DFT results

## ZrTiSiGe (space group Pmm2), ε_[100] = +3%, uniaxial
r2SCAN results
density of states within about 0.2 eV of the Fermi level: 0.455 states/eV per atom
mean Fermi velocity: 3.931 10⁵ m/s

## ZrTiN2 (space group P-6m2), +1.5% biaxial (0001) strain at constant perpendicular cell length
PBEsol results
density of states within about 0.2 eV of the Fermi level: 0.271 states/eV per atom
mean Fermi velocity: 4.159 10⁵ m/s
energy relative to the unstrained cell: 9.215 meV/atom
mean in-plane stress, positive in tension: 9.490 GPa

## IrAuZn2Ge2 (space group R3m)
r2SCAN results
density of states within about 0.2 eV of the Fermi level: 0.386 states/eV per atom

## Y2Fe2O3S3 (space group P-4m2)
PBE results
density of states within about 0.2 eV of the Fermi level: 0.650 states/eV per atom
spin polarisation near the Fermi level: -60.80 %
largest spin moment on one atom: 1.722 μB

## Cs2AuO4 (space group I4/mmm), on the lattice of Cs2AuF4
PBE results
density of states within about 0.2 eV of the Fermi level: 2.327 states/eV per atom

## Pt3PdSi4 (space group Pm)
r2SCAN results
density of states within about 0.2 eV of the Fermi level: 0.225 states/eV per atom

## VW2CN2 (space group P3m1)
PBEsol results
density of states within about 0.2 eV of the Fermi level: 0.340 states/eV per atom
Drude plasma energy (mean over directions): 4.277 eV
Drude plasma energy (in the basal plane): 4.437 eV
Drude plasma energy (along c): 3.938 eV
resistivity times mean free path, ρλ (mean over directions): 11.93 10⁻¹⁶ Ω m²
resistivity times mean free path, ρλ (in the basal plane): 11.57 10⁻¹⁶ Ω m²

## AgGeAs (space group P4_2/mmc)
r2SCAN results
remark: doubtful
density of states within about 0.2 eV of the Fermi level: 0.243 states/eV per atom

## LaZn (space group Pm-3m)
r2SCAN results
density of states within about 0.2 eV of the Fermi level: 1.008 states/eV per atom
mean Fermi velocity: 4.052 10⁵ m/s
shear modulus (Hill average): 26.51 GPa
Young's modulus (Hill average): 67.44 GPa
elastic constant C11: 72.03 GPa
elastic constant C12: 37.99 GPa

## Ta3NbRu4 (space group Pmmm), under an applied pressure of 6 GPa
PBEsol results
density of states within about 0.2 eV of the Fermi level: 0.828 states/eV per atom

## CeTe3 (cerium tritelluride), two-dimensional structure
LDA results
remark: doubtful
density of states within about 0.2 eV of the Fermi level: 1.540 states/eV per atom
spin polarisation near the Fermi level: 79.24 %

## B2 AgMg
PBEsol results
density of states within about 0.2 eV of the Fermi level: 0.280 states/eV per atom
mean Fermi velocity: 12.72 10⁵ m/s
shear modulus (Hill average): 36.52 GPa
Young's modulus (Hill average): 94.34 GPa
elastic constant C11: 96.59 GPa
elastic constant C12: 64.90 GPa
lab value: C11 = 87.2 GPa (beta', single crystal, 77 K), C12 = 56 GPa (B2, single crystal, 298 K)

## Mn (manganese) (space group Fm-3m), under an applied pressure of 2 GPa
LDA results
remark: doubtful
density of states within about 0.2 eV of the Fermi level: 1.513 states/eV per atom
mean Fermi velocity: 3.983 10⁵ m/s

## monoclinic titanium monoxide
LDA results
density of states within about 0.2 eV of the Fermi level: 0.387 states/eV per atom

## WTiS2Se2 (space group P-6m2), fixed WNbS2Se2 cell
PBE results
density of states within about 0.2 eV of the Fermi level: 0.205 states/eV per atom

## CoIn2Ni (space group P4/mmm)
LDA (VWN) results
density of states within about 0.2 eV of the Fermi level: 0.688 states/eV per atom
spin polarisation near the Fermi level: -21.96 %
largest spin moment on one atom: 0.680 μB

## ZrNbSi2 (space group Pmmm), under an applied pressure of 10 GPa
LDA (VWN) results
density of states within about 0.2 eV of the Fermi level: 0.541 states/eV per atom

## MnVPSb (space group P3m1), under an applied pressure of 2 GPa
LDA results
density of states within about 0.2 eV of the Fermi level: 0.634 states/eV per atom
mean Fermi velocity: 2.137 10⁵ m/s
spin polarisation near the Fermi level: -16.58 %
largest spin moment on one atom: 1.783 μB

## NbVS2Se2, two-dimensional structure
PBEsol results
density of states within about 0.2 eV of the Fermi level: 0.622 states/eV per atom
spin polarisation near the Fermi level: 6.38 %

## fcc silver, under an applied pressure of 9 GPa
PW91 results
density of states within about 0.2 eV of the Fermi level: 0.246 states/eV per atom
mean Fermi velocity: 14.82 10⁵ m/s

## ZrAs (zirconium monoarsenide) (space group F-43m)
PBE results
density of states within about 0.2 eV of the Fermi level: 0.683 states/eV per atom
mean Fermi velocity: 4.374 10⁵ m/s

## Ta3W4Ag (space group Pm), under an applied pressure of 15 GPa
LDA results
density of states within about 0.2 eV of the Fermi level: 0.642 states/eV per atom

## Ga4PbSi (space group R3m)
TPSS results
density of states within about 0.2 eV of the Fermi level: 0.419 states/eV per atom

## Rh2Co3Al5 (space group P-6m2)
PBE results
density of states within about 0.2 eV of the Fermi level: 0.801 states/eV per atom
spin polarisation near the Fermi level: -23.46 %
largest spin moment on one atom: 1.945 μB